compound	space group	case	functional	result
Cs₃AlGe₂O₇	C2/c, #15	conduction-band electrons	HSE06+SOC	S at carrier concentration 1e+18 cm⁻³ and T = 900 K -522 μV/K; S at carrier concentration 1e+19 cm⁻³ and T = 900 K -326 μV/K; S at carrier concentration 1e+20 cm⁻³ and T = 900 K -146 μV/K
MoRu₇	P6̄m2, #187	-	r2SCAN meta-GGA	average on-site force constant of Mo 217 N/m; average on-site force constant of Ru 233 N/m
CaCuSeF	P4/nmm, #129	-	r2SCAN meta-GGA	high-frequency dielectric constant ε_∞ 5.61; ε_ionic 8.22; refractive index n 2.37; refractive index anisotropy (Δn) 0.363; reflectance in the transparent region below the gap 0.165; electronic polarisability 9.44 Å³ per formula unit
Sr₅SeS₄	C2/m, #12	-	r²SCAN+rVV10	E_form -2.46 eV/atom
Mg₇FeSi₄O₁₆	P1̄, #2	at T = 600 K	r²SCAN+U	κ_L 4.2 W m⁻¹ K⁻¹; κ_lat without phonon-isotope scattering 4.3 W m⁻¹ K⁻¹; phonon thermal conductivity for a grain size of 100 nm 3.6 W m⁻¹ K⁻¹; lattice contribution to the thermal diffusivity 1.2 mm²/s; volumetric specific heat at constant volume 3.53 MJ/(m³ K); mode-heat-capacity-weighted average anharmonic linewidth as a percentage of frequency 3.1
BaCa3Te4	P63/mmc	at 600 K	r²SCAN+rVV10	cubic-to-harmonic force ratio in percent at classical thermal displacements 29; four-phonon scattering as a percentage of all scattering of heat-carrying phonons 14; off-diagonal contribution to lattice thermal conductivity in percent 14
BaSrAg₂Te₂F₂	P4mm, #99	-	r2SCAN meta-GGA	maximum Pockels coefficient r_max 1.44 pm/V; (n³r)_max 21.9 pm/V; largest n³r divided by the dielectric constant along the field 1.58 pm/V
PdP₂O₇	P2₁/c, #14	-	r2SCAN meta-GGA	phonon contribution to the Helmholtz free energy (T = 50 K) 97 meV atom⁻¹; phonon contribution to the Helmholtz free energy (T = 100 K) 96 meV atom⁻¹; phonon contribution to the Helmholtz free energy (T = 200 K) 90 meV atom⁻¹; phonon contribution to the Helmholtz free energy (T = 298 K) 78 meV atom⁻¹; phonon contribution to the Helmholtz free energy (T = 600 K) 12 meV atom⁻¹; phonon contribution to the Helmholtz free energy (T = 1000 K) -127 meV atom⁻¹